{"compound": "double perovskite Ba2ScSbO6", "system": "Sb vacancy", "method": "r²SCAN with HSE06 band edges", "trap level Et − Ev (2+/0) [eV]": 1.28}
{"compound": "trigonal BaGaSnH", "space_group": "P3m1", "system": "Sn vacancy", "method": "HSE06", "trap level Et − Ev (1+/0) [eV]": 0.02, "trap depth Ec − Et (1+/0) [eV]": 0.80, "trap level Et − Ev (0/1-) [eV]": 0.40, "trap depth Ec − Et (0/1-) [eV]": 0.42, "trap level Et − Ev (1-/2-) [eV]": 0.51, "trap depth Ec − Et (1-/2-) [eV]": 0.31}
{"compound": "monoclinic Sr2ScSbO6", "system": "Sc vacancy", "method": "HSE06", "trap level Et − Ev (3+/1+) [eV]": 0.87, "trap level Et − Ev (1+/0) [eV]": 1.28, "trap depth Ec − Et (1+/0) [eV]": 4.43}
{"compound": "ZrOS", "space_group": "P213", "system": "Fe on Zr's site", "method": "r²SCAN with HSE06 band edges", "trap level Et − Ev (3+/2+) [eV]": 0.07}
{"compound": "wurtzite InAs", "space_group": "P63mc", "system": "As on In's site", "method": "HSE06", "remark": "further charges may be stable", "trap level Et − Ev (2+/1+) [eV]": 0.26, "trap depth Ec − Et (2+/1+) [eV]": 0.21}
{"compound": "half-Heusler TbPtSb", "system": "Sb vacancy", "method": "DD-RSH-CAM", "remark": "4f levels left out", "trap level Et − Ev (1+/0) [eV]": 0.17, "trap depth Ec − Et (1+/0) [eV]": 0.52}
{"compound": "triclinic Ge4SeS3", "space_group": "P-1", "system": "substitutional Fe on the Ge site, Wyck. 2i, x/a = 0.38, y/b = 0.25, z/c = 0.88", "method": "r²SCAN+rVV10 with HSE06 band edges", "remark": "further charges may be stable", "trap level Et − Ev (0/1-) [eV]": 1.12, "trap depth Ec − Et (0/1-) [eV]": 0.51, "trap level Et − Ev (1-/2-) [eV]": 1.42, "trap depth Ec − Et (1-/2-) [eV]": 0.21, "trap level Et − Ev (2-/3-) [eV]": 1.48, "trap depth Ec − Et (2-/3-) [eV]": 0.15}
{"compound": "anhydrite (anhydrous calcium sulfate)", "system": "substitutional Gd on the Ca site", "method": "r²SCAN with HSE06 band edges", "remark": "4f levels left out", "trap level Et − Ev (1+/1-) [eV]": 5.29, "trap depth Ec − Et (1+/1-) [eV]": 2.81, "trap level Et − Ev (1-/3-) [eV]": 6.04, "trap depth Ec − Et (1-/3-) [eV]": 2.05}
{"compound": "monoclinic Cu2HgSiTe3S", "space_group": "Cm", "system": "substitutional N on the S site", "method": "DD-RSH-CAM", "trap level Et − Ev (0/1-) [eV]": 0.20, "trap depth Ec − Et (0/1-) [eV]": 0.77}
{"compound": "orthorhombic SrMgSi", "space_group": "Pnma", "system": "Si vacancy", "method": "DD-RSH-CAM", "remark": "further charges may be stable", "trap level Et − Ev (2+/1+) [eV]": 0.12, "trap depth Ec − Et (2+/1+) [eV]": 0.15}
{"compound": "hexagonal Sr3Ta6Si4O26", "space_group": "P-62m", "system": "Ta vacancy", "method": "DD-RSH-CAM", "trap level Et − Ev (3+/2+) [eV]": 1.96}
{"compound": "orthorhombic Cu2HgSiSe4", "space_group": "Pmn21", "system": "substitutional Cr on the Cu site", "method": "HSE06", "trap level Et − Ev (1+/0) [eV]": 0.73, "trap depth Ec − Et (1+/0) [eV]": 0.32}
{"compound": "rhombohedral Na4HgP2", "space_group": "R-3m", "system": "P vacancy", "method": "HSE06", "trap level Et − Ev (1+/0) [eV]": 1.27, "trap depth Ec − Et (1+/0) [eV]": 0.31}
{"compound": "hexagonal antiperovskite Ba3SbN", "space_group": "P63/mmc", "system": "La on Ba's site", "method": "r²SCAN+rVV10 with HSE06 band edges", "remark": "further charges may be stable", "trap level Et − Ev (1+/0) [eV]": 1.43}
{"compound": "hexagonal K6Na3GaSb4", "space_group": "P63/mmc", "system": "antisite Ga on the Na sublattice", "method": "DD-RSH-CAM", "remark": "further charges may be stable", "trap level Et − Ev (2+/0) [eV]": 0.86, "trap depth Ec − Et (2+/0) [eV]": 0.86}
{"compound": "luzonite-type Ga3AlAs4", "system": "substitutional Mn on the Ga site", "method": "r²SCAN with HSE06 band edges", "trap level Et − Ev (0/1-) [eV]": 0.20, "trap depth Ec − Et (0/1-) [eV]": 1.46}